Simulation summary

Compound  Symmetry  System  Theory  Result
Ba<sub>2</sub>ScFeO<sub>6</sub> (barium scandium iron oxide)  P4/mmm  ++− spin pattern  BEEF-vdW  largest on-site spin moment 2.537 μ_B
Ba2ZrGeO6  P4/mmm  P4/mmm order with 67% unlike pairs  MACE-MPA-0 (machine-learned potential)  ΔE vs. Fm-3m order 26.13 meV/atom